First-principles data

formula, symmetry, system, method, remark, result
isolated neutral Re–Pb diatomic system, -, "lowest state found, φ defined by V(r) = (Z_1Z_2e²/4πε_0r)φ(r)", scalar-relativistic r2SCAN, not checked against measurements, V(r)/[Z₁Z₂e²/(4πε₀r)] at a separation of 1 Å 0.00402; V(r)/[Z₁Z₂e²/(4πε₀r)] at a separation of 1.1 Å 0.00284
one Au atom on free-standing graphene with a four-atom hole (one C and its three neighbours) whose 6 rim atoms each carry one H, -, where it lands, r2SCAN+rVV10, this method missed its lab check, distance from the sheet's mid-plane 2.39 Å
Sr2N (distrontium nitride), R-3m, DFT-r2SCAN optimised crystal structure, LAK + Boltzmann transport with a constant mean free path, "the same calculation in r2SCAN missed its lab check; without dispersion, so weakly bound layers or chains may lie too far apart; so anisotropic that a polycrystal's value can lie far from the mean", "ordinary low-field Hall coefficient R_H for B ∥ a at 295 K (negative for electrons) -3.24 ×10⁻¹⁰ m³/C; 295 K low-field ordinary Hall coefficient (B along c, electrons negative, holes positive) -5.42 ×10⁻¹⁰ m³/C; direction-averaged ordinary low-field Hall coefficient R_H at 295 K (negative for electrons) -3.96 ×10⁻¹⁰ m³/C"
acidic hydrolysis of Ge(OH)3-Cl with H3O⁺ in aqueous solution (Ge–Cl bond scission), -, "1 M etchant, 3 more waters treated explicitly, associative channel", ωB97M-V/C-PCM//B3LYP-D4, "this method missed its lab check; the change with temperature is unreliable; probably too high, as the hydronium must stay beside the bond", common logarithm of the transition-state theory (TST) rate per bond per second in 1 molar etchant at 80 °C -2.2; common logarithm of the transition-state theory (TST) rate per bond per second in 1 molar etchant at 160 °C -1.5
"Br2 on the Si(100)-(2×1):H surface, one H on every dimer atom", -, "non-dissociative adsorption, θ = 0.85 nm⁻²", HSE06-D3//r2SCAN+rVV10, "not checked against measurements; at best metastable, as a reacted form is lower in r2SCAN+rVV10", adsorbate binding energy E_b (more negative = stronger binding) -0.43 eV
benzene adsorbed on bare RuO2(110), -, "non-dissociative adsorption, θ = 0.85 nm⁻²", r2SCAN+rVV10, the slab's magnetism is unchecked; the slab's magnetism is probably much exaggerated, "surface deformation energy 2.52 eV; energy cost of distorting the adsorbate from its free geometry to its adsorbed geometry 3.76 eV; adsorbate-slab interaction energy, excluding deformation energies -7.67 eV; non-local van der Waals contribution to the adsorption energy -0.70 eV"
Pt5TlP, P4/mmm, DFT-r2SCAN optimised crystal structure, PBEsol + Boltzmann transport with a constant mean free path, the same calculation in r2SCAN missed its lab check, apparent Hall density at T = 295 K based on the magnitude of the average R_H 1.11 ×10²² cm⁻³; Hall mobility per nm of mean free path at 295 K 2.17 cm²/(V s)
Nb (niobium metal), Im-3m, "Mg solute–vacancy exchange jump into a neighboring Nb site, d = 2.86 Å, Δ(x, y, z) = (0.5, 0.5, 0.5) in fractional coordinates", r2SCAN + a wind-force scattering model, this method missed its lab check; its sign is often wrong in transition metals, electron-wind coefficient K = Z*_wind ρ for current along the jump (negative for a push along the electron flow) 51 μΩ·cm
"freestanding HfO2 membrane with (112) faces and 8 cation layers, derived from the tetragonal P42/nmc polymorph", -, "indices for (a, b, c) = (3.6, 3.6, 5.2) Å, substitutional NH on O sites, 3 per 36 Å² on each side", r2SCAN+rVV10, not checked against measurements, "interlayer separation Δz between cation planes 1 and 2 (plane 1 at the surface, two-face average) 1.543 Å; interlayer separation Δz between cation planes 2 and 3 (plane 1 at the surface, two-face average) 1.893 Å; interlayer separation Δz between cation planes 3 and 4 (plane 1 at the surface, two-face average) 1.826 Å; interlayer separation Δz between cation planes 4 and 5 (plane 1 at the surface, two-face average) 1.778 Å"
antipolar o-ZrO2 (Pbca) with C substituted at 6.25% of the cation sites, -, "stress-free, Zr30C2O64 SQS supercell, one configuration", r2SCAN+rVV10, -, volume per cation site 33.72 Å3
self-trapped holes (a peroxide at charge +2) in amorphous In-Ga-Zn oxide (In:Ga:Zn = 1:3:2), -, "on atoms within a few Å of an O site at the top of the valence band, originally bonded to Ga at 1.91 Å, Zn at 1.94 Å, In at 2.02 Å, Fermi level at the conduction band minimum, against the perfect film", HSE06 (relaxed in HSE06), "a learned potential made the glass; not checked against measurements, and a related check on crystals missed; one site in one model", defect formation energy E^f[X^q] for q = +2 4.69 eV; defect formation energy E^f[X^q] for q = +1 2.43 eV
an isolated pair of neutral Cr and In atoms, -, "lowest electronic state found, positive if the In end is positive", scalar-relativistic r2SCAN, -, electric dipole moment μ(r = 1.2 Å) -0.48 D; electric dipole moment μ(r = 1.3 Å) -2.84 D; electric dipole moment μ(r = 1.4 Å) -3.30 D; electric dipole moment μ(r = 1.5 Å) -3.54 D; electric dipole moment μ(r = 1.6 Å) -0.57 D; electric dipole moment μ(r = 1.8 Å) -1.02 D